Simulation summary

Calculations on Ru₂Sb₃ [R-3c] (on the lattice of Fe2Sb3) with HSE12 yield a calculated band gap of 0.00 eV.